{"compound": "hexagonal Ga3Pd2La", "space_group": "P6/mmm", "system": "neutral Pd vacancy (V_Pd)", "method": "DFT (r2SCAN)", "change in net magnetic moment per vacancy [μB]": 0.00}
{"compound": "hexagonal AlTa3C2", "space_group": "P63/mmc", "system": "neutral Al vacancy (V_Al)", "method": "DFT (r2SCAN)", "change in net magnetic moment per vacancy [μB]": 0.00}
{"compound": "TlAuCl4", "space_group": "C2/c", "system": "neutral Cl vacancy", "method": "r²SCAN+rVV10", "change in net magnetic moment per vacancy [μB]": 1}
{"compound": "monoclinic Cd2MgTe3", "space_group": "Cc", "system": "neutral Te vacancy (V_Te)", "method": "DFT (r2SCAN)", "change in net magnetic moment per vacancy [μB]": 0.00}
{"compound": "monoclinic Mo2Tb2C3", "space_group": "C2/m", "system": "neutral C vacancy (V_C)", "method": "DFT (r2SCAN)", "remark": "4f moments left out", "change in net magnetic moment per vacancy [μB]": 0.00}
{"compound": "tetragonal V21Li9O40", "space_group": "I-4", "system": "neutral O vacancy (Vac_O)", "method": "r²SCAN+U", "change in net magnetic moment per vacancy [μB]": 2}
{"compound": "rhombohedral Ir3MnZr2", "space_group": "R-3m", "system": "neutral Ir vacancy (V_Ir)", "method": "DFT (r2SCAN)", "change in net magnetic moment per vacancy [μB]": 0.00}
{"compound": "inverse spinel magnesium gallate", "space_group": "P4122", "system": "neutral O vacancy (V_O)", "method": "DFT (r2SCAN)", "change in net magnetic moment per vacancy [μB]": 0.00}